First-principles data

glassy InGaZnO₄, O atom (bonded to 2 In and 1 Ga at 1.89 to 2.10 Å), defect-free, melt-quenched sample 3 by LAK on r²SCAN geometries (remark: such values missed their lab check; a learned potential made the glass) => C_Q (e²qQ/h) of ¹⁷O 5.32 MHz